Ca2MgPAs [Cmc21]
functional: B1WC
calculated bandgap energy: 2.2 eV

Ag2ZnPbS4 [I-4], -1.5% biaxial strain in the (001) plane
functional: hybrid DFT (HSE06)
calculated minimum direct band gap: 0.813 eV
strain energy per atom: 1.748 meV/atom
mean in-plane stress σ∥ (positive = tensile): -0.783 GPa

C4MoSi2W [P3m1], ε = +2% along [0001], all other strain components zero
functional: DFT (r2SCAN)
average DOS within approximately ±0.2 eV of the Fermi level: 0.397 states/eV per atom
strain energy per atom: 7.085 meV/atom
uniaxial stress (tension positive): 9.672 GPa

rhombohedral beta-CCuNS, -1% [11-20] uniaxial strain
functional: DFT (PBEsol)
strain energy per atom: 0.214 meV/atom
uniaxial stress (tension positive): -0.398 GPa

InO8Sc3Zn2 [R-3m], in the Zn2Al3InO8 lattice
functional: DFT (r2SCAN)
remark: without LO-TO splitting
maximum zone-center phonon frequency (no LO-TO splitting): 787 cm-1

Mg2Sb2S4BrCl [Cm]
functional: PET-OMAD-S (machine-learned potential)
G_VRH: 23.26 GPa
VRH-averaged elastic modulus E: 57.59 GPa
highest Gamma-point phonon wavenumber of the calculated cell: 348.1 cm-1
alloy formation enthalpy from the C2/m parent compounds MgSbS2Br and MgSbS2Cl: -1.619 meV/atom
Poisson's ratio (Voigt–Reuss–Hill average): 0.238
isotropic aggregate VP: 4.115 km s⁻¹

L10 MnPd [P4/mmm], +3% uniaxial strain along [001]
functional: DFT (r2SCAN)
average DOS within approximately ±0.4 eV of the Fermi level: 0.340 states/eV per atom
highest Gamma-point phonon wavenumber of the calculated cell: 207.0 cm-1
maximum local spin moment: 4.243 Bohr magnetons
strain energy per atom: 3.254 meV/atom
uniaxial stress (tension positive): 2.312 GPa
lab value: unstrained MnPd (CuAuI type, P4/mmm): ordered moment 4.4 μB (for Mn, 298 K, neutron diffraction)

CdLi4N2 [R-3m]
functional: DFT (PBEsol)
hole conductivity effective mass (directional harmonic mean): 1.163 m_e
G_VRH: 43.96 GPa
VRH-averaged elastic modulus E: 108.3 GPa
elastic tensor component C11: 122.9 GPa
elastic tensor component C12: 24.48 GPa

Ba2In3Mg [Cm]
functional: MACE-MPA-0 (machine-learned potential)
remark: without LO-TO splitting
maximum zone-center phonon frequency (no LO-TO splitting): 193 cm-1

MgS2SeZn2 [I-4m2]
functional: PET-MAD-S 1.6 (machine-learned potential)
bulk modulus: 65 GPa

4H-metallic silver, (0001) plane strained biaxially by -2%
functional: r2SCAN-L
remark: doubtful
strain energy per atom: 7.878 meV/atom

TaMnIrAl [F-43m]
functional: hybrid DFT (HSE06)
remark: without LO-TO splitting
maximum zone-center phonon frequency (no LO-TO splitting): 322 cm-1